1. monoclinic HfO$_2$, Ti$_\text{Hf}$-H$_\text{i}$ complex, charge +1, atom: Hf with 7 O at 2.06 to 2.21 Å and 1 H at 2.46 Å, 2.5 Å from the defect: PBEsol ΔSCF on r2SCAN geometries (remark: such values missed their lab check, which had only other elements; the frozen core may make Hf's shifts 10 to 20% too large) ΔBE(Hf 4f) vs. defect-free bulk 0.39 eV
2. m-HfO$_2$(001) on a-SiO$_2$, Hf atom (bonded to 6 O at 1.94 to 2.58 Å; 2.3 Å from the defect's centre; 1.0 Å into the monoclinic HfO2 from the interface) at an O vacancy (charge 0; 2.6 Å into the monoclinic HfO2 from the interface) in a stack: r2SCAN ΔSCF on HSE06 geometries (remark: atoms' shifts narrowly missed their lab check; one small model of the interface; the frozen core made Hf's shifts 21% too large in test molecules) shift in the hafnium 4f binding energy from its average in the interior of the monoclinic HfO$_2$ in the structure without the defect -0.61 eV